Simulation summary

Task: estimate the HLE17 result for strontium peroxide (SrO₂) [Pnma] (+1% biaxial strain in the (010) plane) (remark: doubtful: the k-points may have missed a band edge, or a crossing of bands).
Answer: effective mass of electrons 1.40 m₀